Simulation summary

H$_2$O$_2$(ad) → 2 OH(ad) on Rh(111) (CH$_2$CHCH$_2$ precoverage: 3.0 nm⁻²), slab area 1.01 × 10⁻¹⁴ cm² per cell; optB88-vdW//rev-vdW-DF2 (remark: the same calculation in rev-vdW-DF2 missed its lab check on clean surfaces' barriers); activation barrier from the adsorbed reactant: 0.02 eV; reverse activation barrier from the separately adsorbed products: 2.75 eV
HCl(ads) → Cl(ads) + H(ads) on Mo(321) with 7.2 Cl atoms per nm² preadsorbed, slab area 1.11 × 10⁻¹⁴ cm² per cell; r²SCAN+rVV10//rev-vdW-DF2 (remark: the same calculation in rev-vdW-DF2 missed its lab check on clean surfaces' barriers; the saddle has no imaginary mode on a rigid slab; the saddle is mainly another motion than the bond's breaking; the top lies below the separated reactants or products); activation barrier from the adsorbed reactant: -0.01 eV; reverse activation barrier from the separately adsorbed products: 2.27 eV
HCOOH* dissociation to CHOH* + O* on F/Ru(0001) with 11.8 F atoms/nm², slab area 1.02 × 10⁻¹⁴ cm² per cell; optB88-vdW//rev-vdW-DF2 (remark: the same calculation in rev-vdW-DF2 missed its lab check on clean surfaces' barriers); activation barrier from the adsorbed reactant: 1.82 eV; reverse activation barrier from the separately adsorbed products: 0.52 eV; energy of the transition state relative to the gas-phase reactant: 0.40 eV; energy of the transition state less that on the clean surface, both relative to the gas: 0.64 eV
Ir(CH$_2$CHCH$_2$)$_2$* fragmentation step giving Ir(CH$_2$CHCH$_2$)* + CH$_2$CHCH$_2$* on an Ir(100) slab; optB88-vdW//rev-vdW-DF2 (remark: the same calculation in rev-vdW-DF2 missed its lab check; close to its periodic image, so may depend on the cell's size; an earlier saddle may be higher); activation barrier from the adsorbed reactant: 0.29 eV